1. hydroxylated m-HfO$_2$($\bar{1}$11) with terminal and bridging OH coverages of 2.3 and 2.3 nm⁻², Cl atom (bonded to Hf of the surface) of intact adsorbed SiH3Cl, θ = 0.76 nm⁻²: PBEsol ΔSCF on r2SCAN+rVV10 geometries (remark: not checked against measurements; partly dissociated, with a bond stretched by over 18%; at best metastable, as a reacted form is lower) chemical shift ΔE$_b$ of the chlorine 2p3/2 binding energy relative to chlorine bonded to silicon in SiH$_3$Cl vapour -2.85 eV